Calculated properties

Mo<sub>2</sub>W<sub>3</sub>Nb(110) (P4/mmm, #123), d<sub>slab</sub> = 8.9 Å by SG4 → density of electronic states g(E) within roughly 0.2 eV on either side of the Fermi level 0.683 states/eV per atom
MoTaHf<sub>2</sub>Si<sub>2</sub> (Pmn2<sub>1</sub>, #31) by PET-OMAD-S (machine-learned potential) → lowest ω<sub>opt</sub>(Γ) (< 0 if imaginary) 95.64 cm⁻¹
SrIr2O6 (P-31m) by LDA (remark: doubtful: it includes the strain energy of another functional's geometry) → E<sub>f</sub> -1.7 eV/atom
AlFe<sub>4</sub>Hf (F-43m, #216), point defect V<sub>Hf</sub><sup>0</sup>, 24-atom host supercell by r²SCAN → density of electronic states g(E) within roughly 0.4 eV on either side of the Fermi level 0.742 states/eV per atom, spin polarization near E<sub>F</sub> -27.05 %, net μ<sub>spin</sub> per cell 33.87 μ_B, max. atomic spin moment m<sub>s</sub> 2.428 μ_B
Zr<sub>4</sub>C<sub>3</sub>P (P6<sub>3</sub>/mmc, #194) by LDA → density of electronic states g(E) within roughly 0.4 eV on either side of the Fermi level 0.230 states/eV per atom
Ga<sub>2</sub>NiRh<sub>4</sub>Mn (P4/mmm, #123), point defect Co<sub>Ni</sub>, 1/4 substitution by MACE-MPA-0 (machine-learned potential) → substitution energy E<sub>sub</sub> 0.2 eV
GaV<sub>3</sub>C (Cmcm, #63) by LDA (remark: doubtful: it includes the strain energy of another functional's geometry) → E<sub>f</sub> -0.5 eV/atom
Mg2CoWO6 (R3), neutral O vacancy (site 1 of 2), 40-atom cell by r²SCAN (remark: doubtful) → calculated largest energy gap near the Fermi level 0.373 eV
AlZn<sub>7</sub>Ca<sub>2</sub> (P-4m2, #115) by LDA → density of electronic states g(E) within roughly 0.4 eV on either side of the Fermi level 0.471 states/eV per atom
K3NbSeTe3 (R3m) by PBEsol+DMFT → largest lasting magnetic moment of any d shell in the paramagnetic regime 0.000 μ_B, highest instantaneous on-site magnetic moment of the d electrons 1.689 μ_B
ScMoC2 (P63/mmc), (11-20) surface, 7.8 Å film by GGA-PBEsol → surface formation energy 2.9 J m-2
ULiN<sub>2</sub>(001) (I4<sub>1</sub>/amd, #141), d<sub>slab</sub> = 11.0 Å by GGA-PBEsol → density of electronic states g(E) within roughly 0.2 eV on either side of the Fermi level 0.999 states/eV per atom, spin polarization near E<sub>F</sub> 96.63 %, max. atomic spin moment m<sub>s</sub> 0.870 μ_B